Calculations on RhIn$_2$ [P4/mmm, #123] (fixed CoIn$_2$ cell) with PET-OMat-S (machine-learned potential) yield a lowest optical phonon frequency at Γ (imaginary shown as negative) of 96.85 1/cm.